DFT results

clean AlN(10-10) surface, C atom (bonded to H, O and 2 C) of intact adsorbed iPrOH, coverage 1.08 × 10¹⁴ cm⁻² | r2SCAN+rVV10 (remark: at best metastable, as a reacted form is lower) | d(C–H): 1.09 Å | d(C–O): 1.48 Å | bonded C–C distance: 1.51 Å | vertical position with respect to the top non-H surface atom prior to adsorption: 2.8 Å
Al(CH2CHCH2)Cl(a) → Al(CH2CHCH2)(a) + Cl(a) on CoAl(110)-Al/Co | rev-vdW-DF2 (remark: this method missed its lab check) | activation energy (Ea) relative to the adsorbed reactant state: 0.36 eV
GaN(10-10) surface terminated by one NH2 per top-layer Ga and one H per top-layer N, reaction N-H* + N-GaMe2* → (N)2GaMe* + CH4 (later ligand exchange; following N-H* + GaMe3 → N-GaMe2* + CH4; the grafted Ga is bonded to one N and one NH2 of the surface), 0.99 nm² slab cell | RPBE//r2SCAN+rVV10 (remark: r2SCAN+rVV10 missed its lab check on barriers; a lower path may exist; other bonds change too) | backward barrier from the adsorbed products: 1.63 eV
isolated neutral Mg–Mg atom pair, lowest electronic state found, relative to the separated-atom limit | scalar-relativistic CCSD(T) (remark: not checked against measurements) | interatomic potential at 0.8 Å: 98.44 eV | interatomic potential at 0.9 Å: 61.87 eV | interatomic potential at 1 Å: 40.89 eV | interatomic potential at 1.1 Å: 28.50 eV | interatomic potential at 1.2 Å: 20.90 eV | interatomic potential at 1.3 Å: 15.99 eV
gas-phase dissociative ionization e⁻ + Hf(NMe2)4 → Hf(NMe2)3 + NMe2⁺ + 2 e⁻ | ωB97M-V//ωB97X-D3(BJ) (remark: not checked against measurements; a ground state's spin is unsure; the ion is taken intact, though it has a lower isomer) | thermochemical threshold Eth(0 K): 12.97 eV
indium antimonide (F-43m, no. 216), [110] tensile deformation with full transverse and shear relaxation | r2SCAN meta-GGA (remark: this method missed its lab check) | ideal tensile strength σ_ideal at the first Cauchy stress maximum: 6.92 GPa | ideal strength normalized by Young's modulus: 0.116
rock-salt Al0.83Sc0.17N doped with 12.5 at.% Y (cation basis), fully relaxed Al34Sc8Y6N48 supercell, one special quasi-random structure | r2SCAN meta-GGA (remark: the same calculation in HSE06 missed its lab check) | calculated band gap (counting any defect levels): 1.75 eV
first saddle point along the Ga–As bond-breaking path for GaCl2(H2O)-AsH2 (GaAs cluster model) + H2O in the aqueous phase, 3 further explicit waters, in pure water, hydrolysis; at this point: H transfer | B3LYP-D4/C-PCM | interatomic distance r(Ga-As) for the bond to the departing group: 2.436 Å | imaginary frequency magnitude: 889 cm-1
polar orthorhombic ZrO2 (space group 29) with a cation-site Si fraction of 6.25%, (001) layer biaxially strained by -3%, one Zr30Si2O64 quasirandom cell, no configurational averaging | r2SCAN+rVV10 | Born effective charge Z* of Si (average): 4.07 e | Born effective charge Z* of Zr (average): 5.36 e | Born effective charge Z* of O (average): -2.64 e
MnH(CO)2(g) dissociating to MnH(CO)(g) and CO(g) | CCSD(T)//ωB97X-D3(BJ) (remark: not checked against measurements; a ground state's spin is unsure; spin-contaminated) | bond dissociation energy (BDE) at 0 K: 0.65 eV
amorphous InGaZnO_x (In/Ga/Zn molar ratio 4/2/3), In atom (bonded to 5 O; 3.23 Å from the defect) at an O vacancy holding one H (charge +1; as H on metal; the missing O was bonded to 3 In; nearest metals In at 2.1 Å, In at 2.2 Å, In at 2.4 Å, In at 3.1 Å and In at 3.2 Å) | HSE06 on r2SCAN geometries (remark: such values missed their lab check, which had only other elements; a learned potential made the glass) | ¹¹⁵In NQCC (C_Q): -111 MHz
CpMo(CO)2(allyl)/N2O thermal ALD process for Mo on Mo(110), doses: 10 Pa for 2 s then 100 Pa for 10 s, with 5 s purges | a mean-field microkinetic model on optB88-vdW//rev-vdW-DF2 (worse than guessing on published processes) (remark: this model missed its lab check; the precursor already loosens a ligand as it lands; the model has no sink for the precursor's carbon, so any that stays limits growth; saturation is unsure, as dense layers rebuild the surface; no growth of Mo, with solid MoO2 favoured; that may be false, as this functional puts deposition too far uphill) | net Mo gain per ALD cycle at a substrate temperature of 100 °C: 0.00 atoms/nm² | net Mo gain per ALD cycle at a substrate temperature of 200 °C: 0.00 atoms/nm²
gas-phase dissociation ZnCl(dmp) → Zn(dmp) + Cl, dmp: 3-dimethylaminopropyl | ωB97M-V//ωB97X-D3(BJ) (remark: not checked against measurements) | bond dissociation energy (BDE) at 0 K: 4.95 eV
GeH4 + SiH4 → GeH3SiH3 + H2 (silylation, gas phase) | transition-state theory with Eckart tunneling on CCSD(T)//ωB97X-D3(BJ) (remark: not checked against measurements; its basis overbinds saddles with such heavy atoms, so the barrier is probably too low) | log₁₀ of the second-order rate constant (cm³ molecule⁻¹ s⁻¹) in the infinite-pressure limit at 100 °C: -52.4 | log₁₀ of the second-order rate constant (cm³ molecule⁻¹ s⁻¹) in the infinite-pressure limit at 200 °C: -44.0 | log₁₀ of the second-order rate constant (cm³ molecule⁻¹ s⁻¹) in the infinite-pressure limit at 300 °C: -38.3 | log₁₀ of the second-order rate constant (cm³ molecule⁻¹ s⁻¹) in the infinite-pressure limit at 400 °C: -34.2
gas-phase reaction SiCl2(OMe2) → SiCl2 + Me2O | PBE0-D3(BJ) | length of the Si-O bond to the dissociating ligand before dissociation: 2.028 Å | cumulative Wiberg-Mayer bond order of the leaving ligand to the remaining fragment: 0.40 | relaxed bond stiffness (inverse compliance) of the bond being cleaved: 59 N/m | Σq_Bader over the atoms of the leaving ligand, reactant state: 0.00 e | ΔE_elec for dissociation into unrelaxed fragments: 82 kJ mol⁻¹
(102)-oriented dinickel silicide surface (Pnma, no. 62), outer planes as cut: Si/Ni/Ni/Ni2 at depths of 0.0/0.2/0.7/1.1 Å, axes: 5.0 × 3.7 × 7.0 Å | optB88-vdW//rev-vdW-DF2 (remark: not checked against measurements) | electron work function: 5.08 eV; vs expt.: Ni2Si (Pnma): work function = 4.94 eV
CoSi2(111) (bare, Si-Co-Si termination), Zr atom (bonded to 4 Cl, and to Co and 2 Si of the surface) of intact adsorbed ZrCl4, coverage 0.91 × 10¹⁴ cm⁻² | RPBE ΔSCF on r2SCAN+rVV10 geometries (remark: not checked against measurements; at best metastable, as a reacted form is lower; less sure for a transition metal in a compound) | Zr 3d5/2 BE shift from Zr with 4 bonded Cl neighbors in ZrCl4 vapor (WF of the adsorbate-free surface added): -3.36 eV
reaction SiOClBr(g) → SiClBr(g) + O(g) | ωB97M-V//ωB97X-D3(BJ) (remark: not checked against measurements) | bond dissociation energy (BDE) at 0 K: 5.35 eV
gaseous IrClBr⁻, triplet, anion of: bromochloroiridium | r2SCAN-D4//ωB97X-D3(BJ) (remark: the singlet is spin-contaminated, so the true gap is probably about twice this) | E(singlet) − E(triplet): 0.43 eV
ScSi(010) slab with one W atom substituted at the Si site 0.4 Å below its Sc-terminated surface, axes c < a < b | RPBE on rescaled rev-vdW-DF2 geometries (remark: the same calculation in rev-vdW-DF2 missed its lab check on pure metals) | E_f(W_Si) with respect to solid W and Si: 3.49 eV
two-atom system of uncharged Cr and Te in free space, lowest electronic state found, relative to the separated-atom limit | scalar-relativistic LDA (remark: not checked against measurements) | interatomic potential at 0.3 Å: 7942.1 eV | interatomic potential at 0.35 Å: 5360.2 eV | interatomic potential at 0.4 Å: 3762.0 eV | interatomic potential at 0.45 Å: 2724.5 eV | interatomic potential at 0.5 Å: 1995.9 eV | interatomic potential at 0.6 Å: 1078.0 eV
SiH4 on Rh(111) with 4.0 preadsorbed Cl atoms per nm², simulation cell of 1.01 nm² in the surface plane | rev-vdW-DF2 (remark: an adsorbed state may be short-lived; it may split as it lands) | shortest H–Rh bond length between adsorbate and surface: 1.82 Å | maximum Si–H bond distance in the adsorbate: 1.53 Å
gas-phase dissociative electron attachment e⁻ + Zr(NEtMe)2 → Zr(NEtMe) + NEtMe⁻ | ωB97M-V//ωB97X-D3(BJ) (remark: not checked against measurements; a ground state's spin is unsure; spin-contaminated) | thermochemical threshold Eth(0 K): 3.21 eV
single cobalt adatom on suspended monolayer GaS without defects, at its landing site | r2SCAN+rVV10 (remark: this method missed its lab check) | absolute out-of-plane displacement from the sheet mid-plane: 2.90 Å
In in place of one Ti atom 4.2 Å below the Al-terminated γ-TiAl(110) surface, indices of the four-atom cell | BEEF-vdW on rescaled rev-vdW-DF2 geometries (remark: the same calculation in rev-vdW-DF2 missed its lab check on pure metals) | substitutional impurity formation energy (μ_In set by gaseous InH3 minus 3/2 H2, μ_Ti by bulk solid Ti): -0.90 eV
amorphous In-Ga-Zn oxide (In:Ga:Zn = 4:1:1), O atom (bonded to 2 In and 1 Ga at 1.81 to 2.28 Å), defect-free, quenched sample 2 | HSE06 on r2SCAN geometries (remark: such values missed their lab check; a learned potential made the glass) | ¹⁷O NMR quadrupolar coupling parameter C_Q: 4.90 MHz
gaseous Sn(OMe)4⁻, doublet, anion of: tetramethoxotin | ωB97X-D3(BJ) | Hirshfeld charge on Sn: 0.51 e | lowest Hirshfeld group charge among the methoxy ligands: -0.39 e | highest sum of Hirshfeld atomic charges within one methoxide ligand: -0.36 e | Hirshfeld spin population ρ_spin(Sn): 0.53 | lowest sum of Hirshfeld atomic spin populations over one methoxido ligand: 0.04 | max Hirshfeld ρ_spin(OMe) over individual ligands: 0.20
Ca-doped antipolar orthorhombic Pbca ZrO2 with 3.12% Ca on the cation sites and 1.56% charge-compensating O vacancies on the O sites, epitaxially strained to the (111) plane of the polar phase at +3% biaxial strain, in its own lowest-energy orientation, single Zr31CaO63 SQS | GGA-PBEsol (remark: not checked against measurements) | energy relative to the polar o-phase (Pca2_1) film: 8.0 meV per formula unit
the gas-phase reaction Ti(C5Me5)(OMe)3 + HF → TiF(OMe)3 + C5Me5H | PBE0-D3(BJ) | size of the imaginary frequency along the reaction coordinate at the transition state: 632 cm-1 | F···H separation in the TS structure for the bond undergoing scission: 1.141 Å | Ti···C separation in the TS structure for the bond undergoing scission: 3.427 Å | transition-state C-H bond length (bond being formed): 1.393 Å | transition-state Ti-F bond length (bond being formed): 2.090 Å
Ir(CH2CHCH2)(CO)2* → Ir(CH2CHCH2)(CO)* + CO* on Ir(111) | harmonic transition-state theory on r2SCAN+rVV10//rev-vdW-DF2 (remark: the same calculation in rev-vdW-DF2 missed its lab check on barriers) | log10 of the forward rate coefficient in s⁻¹ at 200 °C: 10.3 | log10 of the forward rate coefficient in s⁻¹ at 300 °C: 10.8 | log10 of the forward rate coefficient in s⁻¹ at 400 °C: 11.1 | log10 of the site-normalized backward rate constant in s⁻¹ at unit coverages, 300 °C: 7.2
an isolated pair of neutral Ru and Bi atoms, lowest electronic state found, spin-unrestricted | scalar-relativistic ωB97M-V (remark: unlike r2SCAN's) | number of spin-up minus spin-down electrons with the atoms 0.9 Å apart: 1
bare Co(0001), reaction MoCl5 → MoCl4* + Cl* at a full inhibitor layer of (dimethylamino)trimethylsilane (bound by SiMe3(NMe2) → SiC5H14N* + ½ H2; 2.0 per nm²), less one molecule per cell,, 1.47 nm² cell | optB88-vdW//r2SCAN+rVV10 (remark: not checked against measurements) | transition-state energy relative to the separated reactants: -4.52 eV | activation barrier relative to the adsorbed state: 0.15 eV | reaction energy from the separated reactants to the adsorbed products: -4.51 eV